First-principles data

We ran r2SCAN on K diffusing by the vacancy mechanism in niobium [Im-3m] (substitutional on the Nb site, paired with V_Nb) and found that its Bader charge of K (in the lowest state) is 0.50 e, its magnetic moment of K (in the lowest state) is 0 μB, its relaxation volume (in the lowest state) is 3.0 Å³ and its shortest K-Nb distance (in the lowest state) is 2.96 Å.
We ran r2SCAN on K diffusing by the vacancy mechanism in ruthenium monosilicide [Pm-3m] (substitutional on the Si site, paired with V_Si) and found that its Bader charge of K (in the lowest state) is 0.47 e, its magnetic moment of K (in the lowest state) is 0 μB, its relaxation volume (in the lowest state) is 4.0 Å³, its shortest K-Ru distance (in the lowest state) is 2.68 Å and its shortest K-Si distance (in the lowest state) is 2.92 Å.
We ran r2SCAN on interstitial K in amorphous TaC (largest interstitial voids as initial sites, relaxed, arithmetic mean over sites) (remark: a learned potential made the glass) and found that its Bader charge of K (at rest) is 0.63 e, its Bader volume of K (at rest) is 14.1 Å³, its magnetic moment of K (at rest) is 0 μB and its distance from K to its nearest atom (at rest) is 2.55 Å.